Simulation summary

[r2SCAN+U] La2NiMnO6 (space group C2/m): pressure coefficient of the band gap dE_g/dP = 9.5 meV/GPa, computed band gap volume deformation potential = -1.68 eV, computed hydrostatic deformation potential of the lowest direct gap (dE/d ln V) = -2.06 eV, logarithmic volume derivative of the magnetic moment = 0.22, bulk modulus B = 177 GPa
[r2SCAN meta-GGA] trigonal Pb5Ge3O11 (space group P3, trigonal): pressure coefficient of the band gap dE_g/dP = -99.3 meV/GPa, computed band gap volume deformation potential = 3.72 eV, computed hydrostatic deformation potential of the lowest direct gap (dE/d ln V) = 3.72 eV, bulk modulus B = 37.5 GPa [experiment: bulk modulus = 39.51 GPa (trigonal, single crystal, 298 K, Hill average of single-crystal constants, adiabatic, ultrasonic pulse)]